Computed values

formula  case  method  computed energy gap between occupied and unoccupied states [eV]
ordered PtS0.5Te1.5  neutral V(S) center in a sheet, 36 atoms/cell  r²SCAN  0.182